Computed values

[rev-vdW-DF2] CH3CH2CH3 adsorbed on the Al-terminated Ni2Al3(10-11) surface (remark: this method missed its lab check on binding energies): harmonic free energy of adsorption at 10 Pa and 200 °C = 0.73 eV, harmonic free energy of adsorption at 10 Pa and 300 °C = 0.94 eV, harmonic free energy of adsorption at 10 Pa and 400 °C = 1.14 eV
[binary-encounter-Bethe (BEB) theory on G0W0 levels//ωB97X-D3(BJ)] gaseous Sc(NMe2)2(OH), name: bis(dimethylamido)(hydroxo)scandium (remark: not checked against measurements): total EI cross section (8 eV) = 0.00843 Å², total EI cross section (10 eV) = 0.753 Å², total EI cross section (12 eV) = 1.84 Å², total EI cross section (15 eV) = 4.27 Å², total EI cross section (20 eV) = 9.51 Å², total EI cross section (30 eV) = 16.8 Å²
[ωB97M(2) with measured sublimation enthalpies and rev-vdW-DF2's formation energy of the solid] the reaction Al(CH3CH(CH2)CH3)3(g) + Ru(tmm)(CO)3(g) → RuAl(s) + 3 CH3C(CH2)CH3(g) + 4/3 CH3CCH(g) + 3 CO(g) + 11/6 H2(g), tmm: trimethylenemethane (remark: the same calculation in ωB97M-V missed its lab check): enthalpy change of the reaction at 298 K = 4.42 eV
[HSE06] monoclinic HfO2 in P21/c, Si on Hf's site next to W on Hf's site, net spin 1 μB at charge +3 and 0 μB at charge +2 (remark: the same atoms are lower as another defect): generalised configuration coordinate offset ΔQ between the +3 and +2 charge states = 3.37 amu^½ Å, largest single-atom relaxation between charge states +3 and +2 = 0.25 Å
[a mean-field microkinetic model on r²SCAN+rVV10//rev-vdW-DF2 (worse than guessing on published processes)] Ru-on-Ru(10-15) thermal ALD (Ru(PhEt)(chd) → O3), doses: 10 Pa for 2 s then 100 Pa for 10 s, with 5 s purges, PhEt: ethylbenzene, chd: 1,3-cyclohexadiene (remark: this model missed its lab check; every site acts as a step edge in the model; the precursor already loosens a ligand as it lands; the model has no sink for the precursor's carbon, so any that stays limits growth; saturation is unsure, as dense layers rebuild the surface; no growth of Ru, with solid RuO2 favoured; that may be false, as this functional puts deposition too far uphill): net Ru atom uptake per ALD cycle at 100 °C = 0.00 atoms/nm², net Ru atom uptake per ALD cycle at 200 °C = 0.00 atoms/nm²
[optB88-vdW//rev-vdW-DF2] the reaction H2O* → OH* + H* on Rh(211) precovered with 5.6 Cl per nm², 1.07 nm² cell (remark: the same calculation in rev-vdW-DF2 missed its lab check on clean surfaces' barriers): activation barrier relative to the adsorbed reactant = 1.15 eV, activation barrier for the back reaction starting from separately adsorbed products = 0.69 eV, transition-state energy relative to the gas-phase reactant = 0.40 eV, transition-state energy relative to that on the clean surface, both referenced to the gas phase = 0.36 eV
[HSE06] β-Ga2O3 in C2/m, Al on Ga's site next to Ca on Ga's site, charge +1, spin 1, on the Ga site with 6 O at a mean 2.00 Å and the Ga site with 6 O at a mean 2.00 Å, about C1 symmetry, nucleus: O with 2 Ga at 1.87 to 1.88 Å and 1 Al at 1.90 Å, 5.41 Å from the atom with the most spin: net p-electron spin within the atom's projector augmented-wave sphere = 0.071 electrons
[harmonic transition-state theory on rev-vdW-DF2] elementary step Ru(CO)4* → Ru(CO)3* + CO* on Ru/Si-terminated RuSi(110) in the CsCl structure, precovered with 14.4 Si nm⁻², A = 0.97 nm² (remark: this method missed its lab check on clean surfaces' barriers; an adsorbed state may be short-lived; may be too fast, as any rise to the separated fragments isn't counted): log10(k_1/s⁻¹), forward step, T = 200 °C = 8.4, log10(k_1/s⁻¹), forward step, T = 300 °C = 9.0, log10(k_1/s⁻¹), forward step, T = 400 °C = 9.5
[ωB97M-V//ωB97X-D3(BJ)] reactant complex of the gas-phase abstraction Ti(CH3)2Cp2 + CH3 → Ti(CH2)(CH3)Cp2 + CH4, doublet spin state (remark: not checked against measurements): H(298 K) − ΣH(free reactants, 298 K) = -4.3 kJ mol⁻¹
[r2SCAN] a-In-Zn-O (cation ratio In:Zn = 2:1), O atom (bonded to 3 In and 1 Zn; 2.52 Å from the defect) at an O vacancy (charge +2; the missing O was bonded to 2 In and 1 Zn; nearest metals In at 2.1 Å, Zn at 2.4 Å, In at 3.0 Å, Zn at 3.0 Å and In at 3.2 Å) (remark: such values missed their lab check; a learned potential made the glass; includes a lasting rearrangement of the glass): electric quadrupole coupling constant C_Q of the O-17 nucleus = 4.18 MHz, η_Q = 0.43
[HSE06] zinc-blende InP, W replacing In, minimum-energy configuration at every charge state: one third of the trace of the isotropic elastic dipole tensor, Tr(P)/3, in the 0 charge state (positive if the defect expands the lattice) = -4.3 eV
[DD-r²SCAN] monoclinic ZrO2 in P21/c, No. 14, vacant O site adjacent to Sr replacing Zr, minimum-energy configuration at every charge state (remark: not checked against measurements): V_rel (q = 0) = 7.9 Å3, strain derivative of the formation energy in charge state 0 under tensile biaxial strain in the (001) plane = -143 meV/%, slope of defect formation energy vs. axial tensile strain, uniaxial stress in the [100] direction, q = 0 = -35 meV/%
[r2SCAN] amorphous InGaZnO_x (In/Ga/Zn molar ratio 2/3/1), Zn atom (neighbours O at 1.85, 1.92, 1.99 and 2.11 Å; nearest metal Zn at 2.72 Å), defect-free, melt-quenched sample 6 (remark: not checked against measurements; a learned potential made the glass): initial-state Zn 1s binding energy relative to the average for zinc in the defect-free film = -0.02 eV
[PBEsol] hydroxylated (101) face of α-cristobalite SiO2 with 4.9 OH nm⁻² present as single silanols, band of the O-C stretch of CH3 bonded to O (the higher in wavenumber of 2 such; 2 modes per cell) at the reacting site after the step Hf-O-H* + Ti(OMe)4 → Hf-O-Ti(OMe)3* + MeOH (earlier: HfCl4 binds at O-H and loses Cl as HCl, then H2O replaces the grafted group's Cl with OH, releasing HCl (three times)), simulation cell of 1.6 nm² (remark: not checked against measurements; the product may have lower forms): IR intensity per cell with the field normal to the surface = 250 km/mol
[PBEsol] W in Im-3m, No. 229, Nb randomly substituted for W, 6.0 for every 100 atomic sites of the perfect crystal: density = 19.0 g cm⁻³, (V − V_perfect)/V_perfect at equal number of lattice sites (uncertainty ≥ 0.5 pp) = 0.6 %
[r²SCAN ΔSCF] 2H-WSe2, H in an interstitial position adjacent to a vacant W site, 2H polytype, at the measured lattice, charge +1, atom: Se with 1 H at 1.49 Å and 2 W at 2.56 Å, 1.5 Å from the defect (remark: such values missed their lab check, which had only other elements; the ground state's spin is unsure): Se 3d BE shift due to initial-state effects, relative to the perfect lattice = 0.78 eV